DFT results

non-crystalline Ga2O3, H atom (of a hydroxyl; nearest O at 1.014 and 1.56 Å; its O has Ga at 1.90 Å (which has 4 O), Ga at 1.91 Å (5 O)) at an O vacancy holding two H (charge +2; as one H on metal and a hydroxyl; the missing O was bonded to 4 Ga; nearest metals Ga at 1.8 Å, Ga at 2.1 Å, Ga at 2.2 Å, Ga at 2.4 Å and Ga at 3.3 Å) by HSE06 on r2SCAN geometries (remark: such values missed their lab check, which had only other elements; a learned potential made the glass) -> NQCC C_Q for ²H 0.157 MHz, electric-field-gradient (EFG) asymmetry η 0.13